First-principles data

- Si(100)-(2×1), with one NH2 and one H on each dimer, and every NH2 on the same side of the row, etch step (*Si)2(*SiH)Si(NH2) + HF(g) + HF(g) → (*Si)2SiF(NH2) + *SiH2 + HF(g) (HF breaking the Si-Si dimer bond, with a second HF as the proton's relay), 1.18 nm² cell: HSE06-D3(BJ)//r2SCAN+rVV10 with a ωB97M-V cluster correction (remark: not checked against measurements) co-adsorption energy of the two reactant molecules (negative if bound) -1.52 eV, relative energy of the separated products (separated reactants = 0) -1.57 eV, ΔE_rxn from isolated reactants to adsorbed products (before desorption) -2.00 eV, desorption energy E_des of the volatile product 0.43 eV
- α-quartz SiO2(0001) with 9.7 Q2 silanols (OH groups) per nm², etch step (*O)2Si(OH)2 + HF(g) + MeOH(g) → (*O)2SiF(OH) + CH3OH(g) + H2O(g) (HF replacing OH, with MeOH as the proton's relay), 1.44 nm² cell: rev-vdW-DF2//r2SCAN+rVV10 (remark: not checked against measurements) co-adsorption energy of both molecules before reaction (negative if bound) -1.12 eV, ΔEr from isolated reactants to desorbed products 0.02 eV, most favorable ΔEr among the sites examined, with reactants and products both at infinite separation -0.07 eV, energy of reaction from the isolated reactants to the adsorbed products, without desorption -0.97 eV, energy change on desorption of both gaseous products 0.99 eV